{"formula": "Cr2O3Cl3", "sg": "#9", "xc": "r2SCAN+rVV10", "maximum on-site magnetic moment [μ_B]": 2.29, "saturation magnetisation μ_0M_s [T]": 0.00, "E(lowest non-FM order) − E(FM) [meV per magnetic atom]": -6}
{"formula": "ThSi", "sg": "Cmcm", "xc": "r2SCAN", "B0 [GPa]": 100}
{"formula": "cesium lithium cadmium telluride (CsLiCdTe2)", "sg": "#119", "xc": "r2SCAN+rVV10", "ν of the most intense IR absorption [cm⁻¹]": 278, "band strength A of the most intense infrared absorption [km/mol per formula unit]": 277, "summed intensity of all IR-active modes per unit volume [km/mol per Å³]": 3.97, "ratio of strongest-line to total infrared intensity (I_max/I_tot) [%]": 42, "highest Γ-point phonon frequency without LO–TO splitting [cm⁻¹]": 279}
{"formula": "cesium copper zinc selenide (CsCuZn2Se3)", "sg": "#131", "xc": "HSE06", "net spin moment [μB/atom]": 0.00}
{"formula": "Cs2LiScBr6", "sg": "Fm-3m", "xc": "r2SCAN+rVV10", "rigidity modulus [GPa]": 14, "Young's modulus [GPa]": 35}
{"formula": "PbSCl", "sg": "#12", "xc": "HSE06", "theoretical band gap [eV]": 2.15}
{"formula": "Lu2BiO4Br", "sg": "#99", "xc": "r2SCANh", "theoretical band gap [eV]": 2.81}
{"formula": "NiSn(BO3)2", "sg": "#148", "xc": "HSE06", "theoretical direct band gap [eV]": 5.47}